DFT results

| Compound | Space group | Case | Functional | Remark | Electron affinity χ [eV] |
|---|---|---|---|---|---|
| Ag3AsSe3 | R3c | (11-20) surface, ending in Ag over AgSe, from the bulk band edges | DFT-r2SCAN | - | 3.80 |
| orthorhombic MoErB4 | Pbam, #55 | (010) slab, top layer B, then B and Er, from the bulk band edges | DFT-HSE06 | 4f levels left out | 4.23 |
| triclinic C14H28CoN2O12 | P-1, #2 | (011) slab, top layer HO2, then H, from the bulk band edges | DFT-HSE06 | - | 3.48 |
| orthorhombic VGaMg2N4 | Pmn21, #31 | (110) slab, top layer Ga, then N, from the bulk band edges | DFT-r2SCAN | - | 2.39 |
| trigonal V2Ca4O9 | P-3c1, #165 | (0001) slab, top layer Ca, then 3 O, from the bulk band edges | DFT-HSE06 | - | 0.87 |
| ZrCuSiAs-type MnLaAsO | - | (102) slab, top layer MnO, then As, from the bulk band edges | DFT-HSE06 | - | 2.41 |
| orthorhombic Cs2P3 | Fmmm, #69 | (001) slab, top layer a half layer of Cs, then P, from the bulk band edges | DFT-HSE06 | The ionisation energy lies outside the usual range, so it may be wrong | 0.20 |
| monoclinic TcSbO2F8 | P21/c, #14 | (010) slab, top layer a half layer of O2F2, then Tc, 2 F, F, 2 F, SbOF2, SbOF2, 2 F, F, 2 F, Tc, O2F2 and Tc, from the bulk band edges | DFT-HSE06 | - | 5.54 |
| Mg3Te2Se | Cc | (010) surface, ending in Mg over MgTeSe, from the bulk band edges | r²SCAN+rVV10 | - | 3.10 |
| triclinic OsY6I10 | P-1, #2 | (11-3) slab, top layer 4 I (out of Y4OsI10), then Y, Y4OsI6 (out of Y4OsI10) and Y, from the bulk band edges | DFT-HSE06 | - | 3.83 |
| tetragonal FeSr2SbO6 | I4/m, #87 | (110) slab, top layer Sr2O2, then O, from the bulk band edges | r²SCAN+U | - | 1.56 |
| monoclinic MnTe2S6 | C2/m, #12 | (10-1) slab, top layer S, then Te, from the bulk band edges | r²SCAN+rVV10 | - | 5.06 |